{"formula": "ZnV2O4", "sg": "I41/a", "xc": "r2SCAN+U", "hole mass (in the ab plane) [m_e]": 3.9, "hole mass (along c) [m_e]": 19}
{"formula": "CaIn2Te4", "sg": "Cccm", "xc": "r2SCAN+rVV10", "hole mass (along b) [m_e]": 0.36, "hole mass (along c) [m_e]": 0.67, "hole mass (along a) [m_e]": 0.88}